First-principles data

Task: estimate the r2SCAN result for LaMnN2 [Pmmn, No. 59].
Answer: constant-volume specific heat capacity at 298 K 0.371 J g⁻¹ K⁻¹

Task: estimate the r²SCAN with spin–orbit coupling result for Th2Re2Si2C [C2/m, No. 12] (remark: The undoped crystal's own electrons and holes change the coefficient by 10 μV/K or more up to 10²¹ per cm³ at 300 K, up to 10²¹ at 600 K and up to 10²¹ at 900 K, and the second set's often at heavier doping and lower temperature too. Those values, of which some even have their sign reversed, hang on the overlap, and on giving electrons and holes the same relaxation time. r2SCAN can close a real gap. HSE06 gives these bands no gap).
Answer: σ/τ in the direction of maximum conductivity at zero doping and T = 300 K 66 ×10¹⁸ per Ω m s, σ/τ in the direction of maximum conductivity at zero doping and T = 600 K 75 ×10¹⁸ per Ω m s, σ/τ in the direction of maximum conductivity at zero doping and T = 900 K 84 ×10¹⁸ per Ω m s, relaxation-time-normalized conductivity at 300 K (undoped, second-highest principal value) 37 ×10¹⁸ per Ω m s, relaxation-time-normalized conductivity at 600 K (undoped, second-highest principal value) 42 ×10¹⁸ per Ω m s and relaxation-time-normalized conductivity at 900 K (undoped, second-highest principal value) 48 ×10¹⁸ per Ω m s

Task: estimate the r2SCAN result for the B 1s level in LaIr4B4 [P4_2/n, No. 86] (reference: ZrB2, in space group 191).
Answer: core-electron binding energy (CEBE) measured from the Fermi level 188.52 eV, chemical shift of the core level 0.62 eV, core-level binding energy shift due to initial-state effects 0.76 eV and final-state screening contribution to the chemical shift -0.14 eV

Task: estimate the r2SCAN result for Zn3Ta2O8 [C2/c, No. 15] (at 600 K).
Answer: κ_L along a 3.2 W/m-K, b-direction phonon thermal conductivity k_ph 2.8 W/m-K and lattice thermal conductivity κ_l in the c direction 2.9 W/m-K

Task: estimate the r²SCAN+rVV10 result for Ba6Zn6ZrS14 [I4/mcm, No. 140] (remark: without LO-TO splitting).
Answer: highest optical phonon frequency at Γ 450 cm^-1

Task: estimate the r2SCAN result for zinc-blende BeSe [F-43m].
Answer: electron-phonon contribution to the band gap temperature coefficient at 300 K (fixed lattice) -0.33 meV/K, constant-volume zero-point band-gap renormalisation -155 meV and phonon-induced band gap shift at 300 K (fixed lattice, including zero-point motion) -208 meV

Q: What does HSE06 with spin–orbit coupling give for conduction electrons in Na2PtO3 [Fddd, No. 70]?
A: The Seebeck coefficient at 600 K and a carrier concentration of 1e+18 cm⁻³ is -714 uV/K, the Seebeck coefficient at 600 K and a carrier concentration of 1e+19 cm⁻³ is -516 uV/K, the Seebeck coefficient at 600 K and a carrier concentration of 1e+20 cm⁻³ is -320 uV/K and the Seebeck coefficient at 600 K and a carrier concentration of 1e+21 cm⁻³ is -136 uV/K.

Q: What does r2SCAN give for MgIrTaO6 [P42nm]?
A: The phonon cutoff frequency is 838 cm^-1, the mean phonon frequency is 385 cm^-1, the Debye temperature from the mean phonon frequency is 738 K, the widest phononic band gap is 56 cm^-1, the zero-point vibrational energy (ZPVE) is 71.5 meV per atom and the constant-volume specific heat capacity at 298 K is 0.336 J g⁻¹ K⁻¹.

Q: What does r2SCAN give for Al4SnS7 [Pmn2_1, No. 31] (remark: without LO-TO splitting)?
A: The highest optical phonon frequency at Γ is 540 cm^-1.

Task: estimate the r²SCAN+rVV10 and r²SCAN result for BaIn2Se2S2 [Cccm, No. 66].
Answer: electron Fröhlich parameter α_e 0.992, electron polaron stabilization energy 27 meV, m*_pol (electron) 0.33 m_0, Fröhlich polaron coupling constant for holes 1.96, polaron binding energy for holes 54 meV and effective mass of the hole polaron 1.5 m_0

Q: What does r2SCAN give for PtAg3 [Pm-3m, No. 221] (remark: without LO-TO splitting)?
A: The highest optical phonon frequency at Γ is 177 cm^-1.

Q: What does HSE06 with spin–orbit coupling give for SrZnSbF [P4/nmm, No. 129]?
A: The n_i at 300 K is 1.2e+16 cm⁻³, the n_i at 600 K is 1e+18 cm⁻³ and the n_i at 900 K is 6.1e+18 cm⁻³.

Q: What does r2SCAN give for MgRh2Se4 [Fd-3m, No. 227]?
A: The average LO phonon energy is 31 meV.

Q: What does r²SCAN+rVV10 give for 1T-cobalt ditelluride?
A: The 1D u_rms(Co) at 298 K is 0.095 angstrom and the 1D u_rms(Te) at 298 K is 0.096 angstrom.

Task: estimate the r²SCAN with spin–orbit coupling result for mobile holes (h⁺) in YAgS2 [P3m1, No. 156].
Answer: Seebeck coefficient at 900 K and a carrier concentration of 1e+18 cm⁻³ 770 uV/K, Seebeck coefficient at 900 K and a carrier concentration of 1e+19 cm⁻³ 572 uV/K, Seebeck coefficient at 900 K and a carrier concentration of 1e+20 cm⁻³ 374 uV/K and Seebeck coefficient at 900 K and a carrier concentration of 1e+21 cm⁻³ 184 uV/K

Task: estimate the r2SCAN result for Sr3UZr2N6 [C2/m, No. 12] (remark: without LO-TO splitting).
Answer: highest optical phonon frequency at Γ 555 cm^-1